First-principles data

Mg₅Al [No. 189] / r²SCAN / DOS at E_F 0.45 per eV per atom
CoTi2S4 [C2/m] / r²SCAN / DOS at E_F 0.38 per eV per atom
TiPt₅ [No. 65] / r²SCAN / DOS at E_F 0.79 per eV per atom
SrY₃Ag₄ [No. 123] / r²SCAN / DOS at E_F 0.66 per eV per atom
SmFe₄Al₈ [No. 139] / r²SCAN / DOS at E_F 0.51 per eV per atom
Co₃Ga₂Ge [No. 65] / r²SCAN / DOS at E_F 0.34 per eV per atom
Ca₃Mg₂Ag₄ [No. 12] / r²SCAN / DOS at E_F 0.51 per eV per atom
V₂Ru₃Ir₃ [No. 187] / r²SCAN / DOS at E_F 1.02 per eV per atom
BiRhTe [No. 14] / r²SCAN / DOS at E_F 0.23 per eV per atom
HfTa4Mn5 [P4/mmm] / r²SCAN / DOS at E_F 0.40 per eV per atom
Y₂MgRh₂ [No. 71] / r²SCAN / DOS at E_F 0.52 per eV per atom
Mg₈PdSn₂ [No. 71] / r²SCAN / DOS at E_F 0.29 per eV per atom
SrLaPd₂Sb₂ [No. 194] / r²SCAN+rVV10 / DOS at E_F 0.28 per eV per atom
Ti₂Fe₅AlB₂ [No. 127] / r²SCAN / DOS at E_F 0.60 per eV per atom
Y2RuIrZn [Imm2] / r²SCAN / DOS at E_F 0.59 per eV per atom
Ba2In3Sn4 [Cmce] / r²SCAN / DOS at E_F 0.42 per eV per atom
δ2-molybdenum mononitride / r²SCAN / DOS at E_F 0.45 per eV per atom
Ca₇Al₃N₂ [No. 65] / r²SCAN / DOS at E_F 0.46 per eV per atom
Ca₃Ag₄ [No. 148] / r²SCAN / DOS at E_F 0.41 per eV per atom
RuCuZn [No. 129] / r²SCAN / DOS at E_F 0.50 per eV per atom
Ti₄Ni₂As₃ [No. 38] / r²SCAN / DOS at E_F 0.57 per eV per atom
Pd₃Si [No. 82] / r²SCAN / DOS at E_F 0.41 per eV per atom
MgRh₆P₄ [No. 187] / r²SCAN / DOS at E_F 0.40 per eV per atom
Y₅Zr₃Ni₁₆As₁₂ [No. 189] / r²SCAN / DOS at E_F 0.50 per eV per atom
MnGeO [No. 8] / r²SCAN / DOS at E_F 0.25 per eV per atom
BaCaAuTe₃ [No. 63] / r²SCAN+rVV10 / DOS at E_F 0.53 per eV per atom
LaPd₄Zn₈ [No. 139] / r²SCAN / DOS at E_F 0.47 per eV per atom
VW₂B₂ [No. 127] / r²SCAN / DOS at E_F 0.41 per eV per atom
Ag₁₅Al₄Sn [No. 123] / r²SCAN / DOS at E_F 0.29 per eV per atom
Pd₆Cu₂Au [No. 69] / r²SCAN / DOS at E_F 0.92 per eV per atom
ScMg₂Ag [No. 139] / r²SCAN / DOS at E_F 0.52 per eV per atom
Ba₂Cu₃As₄ [No. 72] / r²SCAN / DOS at E_F 0.29 per eV per atom